DFT results

HfB2 on Si(001)
functional: r2SCAN
interface energy per unit area: 2.40 J/m2